Calculations on Ag₆HgF₈ (#148) with r²SCAN yield a DOS effective mass md* of the conduction band of 0.44 mₑ, a Nc at 300 K of 7.2e+18 cm⁻³, an E_CB2 − E_CB1 of 3.89 eV, a mh of 11 mₑ, a DOS effective mass m*_DOS (holes) of 22 mₑ and an effective density of states in the valence band at 300 K of 2.6e+21 cm⁻³.
With r2SCAN+rVV10, we obtain for Cs₃Ge₂Br₄Cl₃ (#44) a DOS effective mass md* of the conduction band of 0.95 mₑ, a Nc at 300 K of 2.3e+19 cm⁻³, an E_CB2 − E_CB1 of 0.06 eV, a mh of 0.20 mₑ, a DOS effective mass m*_DOS (holes) of 0.54 mₑ and an effective density of states in the valence band at 300 K of 9.9e+18 cm⁻³.
Calculations on Cs₂CN₂ (#71) with r2SCAN+rVV10 yield a DOS effective mass md* of the conduction band of 0.59 mₑ, a Nc at 300 K of 1.1e+19 cm⁻³, an E_CB2 − E_CB1 of 1.36 eV, a mh of 1.9 mₑ, a DOS effective mass m*_DOS (holes) of 1.9 mₑ and an effective density of states in the valence band at 300 K of 6.8e+19 cm⁻³.
With r²SCAN, we obtain for Mg₂ScSbO₆ (#146) a DOS effective mass md* of the conduction band of 0.53 mₑ, a Nc at 300 K of 9.6e+18 cm⁻³, an E_CB2 − E_CB1 of 1.39 eV, a mh of 5.0 mₑ, a DOS effective mass m*_DOS (holes) of 14 mₑ and an effective density of states in the valence band at 300 K of 1.4e+21 cm⁻³.